Computed values

formula & space group & functional & remark & net magnetization [μ_B/atom] \\
\hline
Cs2 I6 Li1 Ru1 & P$\bar{3}$m1 & r2SCAN+rVV10 & the magnetic order is undecided & 0.0 \\